Computed values

- La<sub>3</sub>Pt<sub>2</sub>NiIn<sub>3</sub> in P31m, trigonal, point defect Ni<sub>Pt</sub><sup>×</sup>, supercell of 27 atoms: r²SCAN D(E) averaged from about 0.4 eV below to about 0.4 eV above E<sub>F</sub> 0.657 states/eV per atom
- TaW<sub>3</sub>Mo<sub>3</sub>N<sub>7</sub> in Cm, monoclinic: optPBE-vdW D(E) averaged from about 0.4 eV below to about 0.4 eV above E<sub>F</sub> 0.496 states/eV per atom
- Hf2WTiC4 in R3m: r²SCAN D(E) averaged from about 0.4 eV below to about 0.4 eV above E<sub>F</sub> 0.232 states/eV per atom
- hafnium ditelluride in P6<sub>3</sub>mc, hexagonal, point defect Ta<sub>Hf</sub>, on 1 of 8 sublattice sites: r2SCAN+D3(BJ) (remark: doubtful) D(E) averaged from about 0.4 eV below to about 0.4 eV above E<sub>F</sub> 0.262 states/eV per atom
- CaZn<sub>2</sub> in P6<sub>3</sub>/mmc, hexagonal, point defect Mg<sub>Zn</sub> (6-fold site), on 1 of 24 sublattice sites: r²SCAN D(E) averaged from about 0.4 eV below to about 0.4 eV above E<sub>F</sub> 0.439 states/eV per atom
- NbVW2 in F-43m, Fe substituting for W (next to 4 V and 4 W), 12.5% Fe: r²SCAN D(E) averaged from about 0.4 eV below to about 0.4 eV above E<sub>F</sub> 0.685 states/eV per atom
- TiVO4 in Pnc2, neutral V vacancy, 24-atom cell: LDA D(E) averaged from about 0.4 eV below to about 0.4 eV above E<sub>F</sub> 0.267 states/eV per atom, spin polarization near the Fermi level -29.49 %, total spin moment per cell 0.989 μB, max. atomic spin moment m<sub>s</sub> 0.386 μB
- CaCo2As2 in Cmme, Sr substituting for Ca, 1 in 6: GGA-PBEsol D(E) averaged from about 0.4 eV below to about 0.4 eV above E<sub>F</sub> 0.713 states/eV per atom, spin polarization near the Fermi level 5.28 %, total spin moment per cell 3.053 μB, max. atomic spin moment m<sub>s</sub> 0.560 μB
- Cr in Pm-3n: r2SCAN+rVV10 D(E) averaged from about 0.4 eV below to about 0.4 eV above E<sub>F</sub> 0.698 states/eV per atom
- NbPtPd<sub>4</sub> in Cmmm, orthorhombic: HSEsol D(E) averaged from about 0.4 eV below to about 0.4 eV above E<sub>F</sub> 0.447 states/eV per atom
- Ca<sub>3</sub>YPt<sub>4</sub> in I4/mmm, tetragonal, point defect Vac<sub>Pt</sub><sup>×</sup>, supercell of 32 atoms: r²SCAN (remark: doubtful) D(E) averaged from about 0.4 eV below to about 0.4 eV above E<sub>F</sub> 0.324 states/eV per atom
- HfVMn<sub>4</sub> in F-43m, cubic, point defect Zr<sub>Hf</sub>, on 1 of 4 sublattice sites: r²SCAN (remark: doubtful) D(E) averaged from about 0.4 eV below to about 0.4 eV above E<sub>F</sub> 0.794 states/eV per atom, spin polarization near the Fermi level 23.97 %, total spin moment per cell 22.13 μB, max. atomic spin moment m<sub>s</sub> 2.360 μB
- TaRh<sub>2</sub>Al in I4/mmm, tetragonal: SCAN D(E) averaged from about 0.4 eV below to about 0.4 eV above E<sub>F</sub> 0.379 states/eV per atom
- Fe<sub>2</sub>Pt<sub>5</sub>Ni<sub>7</sub> in P4/mmm, tetragonal: AM05 D(E) averaged from about 0.4 eV below to about 0.4 eV above E<sub>F</sub> 1.333 states/eV per atom, spin polarization near the Fermi level -37.70 %, max. atomic spin moment m<sub>s</sub> 2.723 μB
- Sr<sub>2</sub>FeNiO<sub>6</sub> in Fm-3m, cubic: LDA D(E) averaged from about 0.4 eV below to about 0.4 eV above E<sub>F</sub> 0.633 states/eV per atom, max. atomic spin moment m<sub>s</sub> 2.438 μB
- TiAl3-type VPt<sub>3</sub>: r²SCAN D(E) averaged from about 0.4 eV below to about 0.4 eV above E<sub>F</sub> 0.827 states/eV per atom, spin polarization near the Fermi level 36.75 %, max. atomic spin moment m<sub>s</sub> 1.167 μB; vs experiment: VPt3 (phase not stated): ordered moment 1 μB (for V, 1.7 K, atomically ordered)
- Ba<sub>3</sub>LaTa<sub>2</sub>O<sub>9</sub> in P-3m1, trigonal, point defect Sb<sub>Ta</sub>, on 1 of 6 sublattice sites: HSE12s (remark: doubtful: the average over energy may be far from the value at the Fermi level itself, and can even change the other way) D(E) averaged from about 0.4 eV below to about 0.4 eV above E<sub>F</sub> 0.136 states/eV per atom
- RhCo7 in P-6m2: HSE06 D(E) averaged from about 0.4 eV below to about 0.4 eV above E<sub>F</sub> 0.349 states/eV per atom, spin polarization near the Fermi level -47.01 %, max. atomic spin moment m<sub>s</sub> 2.207 μB
- Ti5Se2S2 in C2/m: r²SCAN D(E) averaged from about 0.4 eV below to about 0.4 eV above E<sub>F</sub> 0.714 states/eV per atom, ΔH<sub>mix</sub> relative to Ti<sub>5</sub>Se<sub>4</sub> (I4/m) and Ti<sub>5</sub>S<sub>4</sub> (I4/m) -4.936 meV/atom
- Ta<sub>2</sub>VN<sub>3</sub> in R32, rhombohedral: LAK D(E) averaged from about 0.4 eV below to about 0.4 eV above E<sub>F</sub> 0.055 states/eV per atom, ΔH<sub>mix</sub> relative to TaN (P-6m2) and VN (P-6m2) 8.402 meV/atom
- Au<sub>14</sub>ZnIn in P4/mmm, tetragonal, point defect B<sub>i</sub><sup>×</sup>, supercell of 32 atoms: GGA-PBEsol D(E) averaged from about 0.4 eV below to about 0.4 eV above E<sub>F</sub> 0.301 states/eV per atom
- zirconium diboride in P-3m1, trigonal: r²SCAN D(E) averaged from about 0.4 eV below to about 0.4 eV above E<sub>F</sub> 0.092 states/eV per atom
- Y6Si2AsTe3 in P-1, neutral Y vacancy (next to 3 Si and 3 Te), 36-atom cell: GGA-PBEsol D(E) averaged from about 0.4 eV below to about 0.4 eV above E<sub>F</sub> 0.306 states/eV per atom
- FeAuSb<sub>4</sub> in P2<sub>1</sub>/c, monoclinic: GGA-PBEsol D(E) averaged from about 0.4 eV below to about 0.4 eV above E<sub>F</sub> 0.610 states/eV per atom, Hill shear modulus 36.70 GPa, VRH-averaged elastic modulus E 97.39 GPa, Hill-averaged Poisson ratio 0.327, longitudinal wave velocity of the polycrystalline aggregate 3.913 km s⁻¹, aggregate shear-wave velocity V<sub>S</sub> 1.984 km s⁻¹